Simulation summary

Heusler AlCu2Zr (Fm-3m, no. 225) | PET-OMAD-S (machine-learned potential) | longitudinal wave velocity of the polycrystalline aggregate 5.077 km s⁻¹ | speed of sound (shear waves, polycrystal) 2.363 km s⁻¹ | Debye temperature (elastic) 323.5 K
C (Fd-3m, no. 227), pressurized to 4 GPa | PET-OMAD-S (machine-learned potential) | longitudinal wave velocity of the polycrystalline aggregate 17.33 km s⁻¹ | speed of sound (shear waves, polycrystal) 11.54 km s⁻¹ | Debye temperature (elastic) 2121 K; vs measured: C (diamond, Fd-3m) at ambient pressure: longitudinal speed of sound 18.5 km/s (natural diamond), transverse speed of sound 12.3 km/s (derived from measured elastic constants), Debye temperature 1860 K (approximate value)